First-principles data

Task: estimate the r2SCAN-L result for Cd substituting for Ca (Cd_Ca) in ordered Sr0.5Ca0.5Si2 (space group P-3m1, No. 164) (1 of 4 replaced) (remark: doubtful).
Answer: substitutional energy 2.34 eV

Task: estimate the SevenNet-l3i5 (machine-learned potential) result for Pd substituting for Cu (Pd_Cu) (site 1 of 2) in intermetallic Ag3Cu4 (space group R3, No. 146) (1 of 16 replaced).
Answer: substitutional energy -0.44 eV

Q: What does optB86b-vdW give for Cd substituting for Si (Cd_Si) in rutile-type SiO2 (1 of 16 replaced) (remark: doubtful: it includes the strain energy of another functional's geometry)?
A: The substitutional energy is 10.46 eV.

Task: estimate the GGA-PBEsol result for Co substituting for Au (Co_Au) in Ba5Au2O8 (barium gold oxide) (space group I4/mmm, No. 139) (1 of 4 replaced).
Answer: substitutional energy -0.82 eV

Task: estimate the HSE result for Sb substituting for Se (site 1 of 4) in Zn3In2Se6 (space group R3) (1 in 18) (remark: doubtful: it includes the strain energy of another functional's geometry).
Answer: substitutional energy 2.57 eV

Task: estimate the MACE-MPA-0 (machine-learned potential) result for Y substituting for Ca (18-fold site) in Ca3Mg7In4 (space group P-1) (1 in 6).
Answer: substitutional energy -0.03 eV

Task: estimate the r2SCAN+D4 result for Au substituting for Cd (Au_Cd) (site 2 of 3) in ordered Mg0.125Cd0.875O (space group P3m1, No. 156) (1 of 21 replaced) (remark: doubtful: it includes the strain energy of another functional's geometry).
Answer: substitutional energy 3.46 eV

Q: What does GGA-PBEsol give for F substituting for N (F_N) (next to 3 Mo and 3 V) in TiVMo2N4 (titanium vanadium molybdenum nitride) (space group P-6m2, No. 187) (1 of 16 replaced)?
A: The substitutional energy is 0.66 eV.

Q: What does r²SCAN give for In substituting for Si (In_Si) in Nb4AlSiC2 (space group P-6m2, No. 187) (1 of 4 replaced)?
A: The substitutional energy is 1.12 eV.

Q: What does HSE give for S substituting for Sb (site 4 of 4) in HgGa4Sb4Se (space group Cm) (1 in 12) (remark: doubtful)?
A: The substitutional energy is 0.46 eV.

Q: What does r2SCAN+SOC give for I substituting for Te (I_Te) (site 1 of 3) in Ba2AlTe4 (barium aluminum telluride) (space group P2_1/m, No. 11) (1 of 16 replaced) (remark: doubtful: it includes the strain energy of another functional's geometry)?
A: The substitutional energy is -0.40 eV.

Task: estimate the r²SCAN result for Cu substituting for Co (Cu_Co) (site 1 of 2) in Ti2IrRhCo2Al2 (space group P-4m2, No. 115) (1 of 8 replaced) (remark: doubtful).
Answer: substitutional energy 0.71 eV

Task: estimate the r²SCAN result for Ag substituting for W in WPt2 (space group Immm) (1 in 9) (remark: doubtful).
Answer: substitutional energy 1.70 eV

Q: What does r2SCAN+D3(BJ) give for In substituting for Sn (In_Sn) (site 2 of 2) in ZrNbSn2S8 (zirconium niobium tin sulfide) (space group Pm, No. 6) (1 of 8 replaced)?
A: The substitutional energy is -0.39 eV.

Task: estimate the LDA result for vanadium substituting for Nb (4-fold site) in Nb5Si3 (niobium silicide) (space group Fmmm, No. 69) (1 of 20 replaced) (remark: doubtful: it includes the strain energy of another functional's geometry).
Answer: substitutional energy 0.03 eV

Task: estimate the MS2 result for Ti substituting for In in chalcopyrite AgInS2 (space group I-42d) (1 in 10) (remark: doubtful: it includes the strain energy of another functional's geometry).
Answer: substitutional energy -1.33 eV

Q: What does LDA give for Al substituting for Si (Al_Si) in Zr5Si3 (zirconium silicide) (space group P-31m, No. 162) (1 of 18 replaced) (remark: doubtful: it includes the strain energy of another functional's geometry)?
A: The substitutional energy is 1.38 eV.

Task: estimate the r2SCAN+rVV10 result for Ir substituting for Rh (Ir_Rh) in Rh2CuGe (rhodium copper germanide) (space group Fm-3m, No. 225) (1 of 16 replaced).
Answer: substitutional energy 0.60 eV

Task: estimate the mBEEF result for As substituting for Al in Cu2Sb-type MnAlGe (space group P4/nmm) (1 in 8) (remark: doubtful: it includes the strain energy of another functional's geometry).
Answer: substitutional energy 1.28 eV

Task: estimate the LDA result for Sn substituting for Sb (Sn_Sb) in Sr4Bi2Sb (strontium bismuth antimonide) (space group I-42d, No. 122) (1 of 4 replaced) (remark: doubtful: it includes the strain energy of another functional's geometry).
Answer: substitutional energy 1.24 eV

Q: What does AM05 give for Au substituting for Ag (Au_Ag) (next to 10 Ag and 2 Pd) in intermetallic Pd2Ag7 (space group P-31m, No. 162) (1 of 21 replaced) (remark: doubtful: it includes the strain energy of another functional's geometry)?
A: The substitutional energy is -0.15 eV.

Q: What does r2SCAN+D3(BJ)-ATM give for Pd substituting for In in delafossite AgInO2 (space group R-3m) (1 in 7)?
A: The substitutional energy is 3.93 eV.

Task: estimate the PET-OMat-S (machine-learned potential) result for As substituting for Co in L12 TiCo3 (space group Pm-3m) (1 in 24).
Answer: substitutional energy -0.77 eV

Task: estimate the HSE result for Na substituting for Sn in L12 Ni3Sn (space group Pm-3m) (1 in 8) (remark: doubtful).
Answer: substitutional energy 0.78 eV

Q: What does BEEF-vdW give for Pt substituting for Ir (Pt_Ir) (4-fold site) in Mg2TiIr5B2 (magnesium titanium iridium boride) (space group P4/mbm, No. 127) (1 of 20 replaced) (remark: doubtful: it includes the strain energy of another functional's geometry)?
A: The substitutional energy is 0.22 eV.

Task: estimate the r²SCAN result for Al substituting for Sn in SnHg3Se4 (space group I-42m) (1 in 4).
Answer: substitutional energy -1.25 eV

Q: What does r²SCAN give for Ti substituting for Nb in Nb2Ge (space group I4/mcm) (1 in 16)?
A: The substitutional energy is -0.40 eV.

Task: estimate the HSE result for Hf substituting for Cu (Hf_Cu) in CuPN2 (space group I-42d, No. 122) (1 of 10 replaced) (remark: doubtful: it includes the strain energy of another functional's geometry).
Answer: substitutional energy 3.54 eV

Task: estimate the r2SCAN+rVV10 result for Ni substituting for Nb (Ni_Nb) (7-fold site) in Nb5Se4 (niobium selenide) (space group I4/m, No. 87) (1 of 15 replaced) (remark: doubtful: it includes the strain energy of another functional's geometry).
Answer: substitutional energy 1.00 eV

Task: estimate the r2SCAN+D3(BJ) result for Ta substituting for Ag (Ta_Ag) in AgNCO (space group P2_1/m, No. 11) (1 of 8 replaced).
Answer: substitutional energy 2.47 eV

Task: estimate the GGA-PBEsol result for Sb substituting for Bi (Sb_Bi) in intermetallic Ag4SnBi (space group F-43m, No. 216) (1 of 4 replaced).
Answer: substitutional energy 0.19 eV

Task: estimate the vdW-DF-cx result for Ge substituting for Nb (Ge_Nb) in ScNbO4 (scandium niobium oxide) (space group Pnc2, No. 30) (1 of 8 replaced) (remark: doubtful: it includes the strain energy of another functional's geometry).
Answer: substitutional energy 6.05 eV